DFT results

(110)-oriented ordered Cd0.5Zn0.5Te surface (I-42d), 11.1 Å film | PW91 | electron affinity (EA) 3.71 eV
MoSTe (Cm), free-standing 2D crystal, 2 layers | LDA | electron affinity (EA) 4.27 eV